First-principles data

LaNiAl₆ (P4/mmm, #123) was studied in r²SCAN, where its ⟨ε2^inter⟩ (800–2500 nm) equals 35.